Calculations on Na3Li3Fe3(PO4)4 (space group I213) with r²SCAN+U (remark: the magnetic order is undecided) yield a largest atom-resolved magnetic moment of 3.36 μB, a spontaneous magnetization of 0.00 T and an energy change from FM to the most stable non-FM ordering of -1 meV per magnetic atom.